First-principles data

Q: What does HSE06-D3(BJ)//r2SCAN+rVV10 give for the reaction Ge2H5* → GeH2* + GeH3* (decomposition of an adsorbed fragment; the group's GeH3 moves to a surface Si atom that is bonded to its site, and its Ge atom bonds to a surface Si atom that is bonded to its site) at neighbouring atoms of two dimers in one row (Si-Ge2H5 and Si-H) on otherwise clean Si(001)-2×1 (2.36 nm² cell) (remark: r2SCAN+rVV10 missed its lab check on barriers; a state with two lone dangling bonds may have a lower, spin-polarized form)?
A: The activation barrier is 0.47 eV and the reverse barrier is 0.69 eV.

Task: estimate the rev-vdW-DF2//r2SCAN+rVV10 result for the etch step (*O)3Si(OH) + HF(g) → (*O)3SiF + H2O(g) (HF replacing OH) on OH-covered amorphous SiO2 (4.1 nm⁻²) (at a site where one Si atom starts bonded to O at 1.59, O at 1.61, O at 1.64, O at 1.65 Å, 1.45 nm² cell) (remark: r2SCAN+rVV10 missed its lab check on barriers; a lower path may exist; one patch of a glass that a learned potential made; one site of one small amorphous model; the surface is metastable, as it has a lower form).
Answer: activation barrier (from the adsorbed state) 1.45 eV, transition-state energy (relative to the separated reactants) 0.75 eV and reverse barrier (from the adsorbed products) 1.48 eV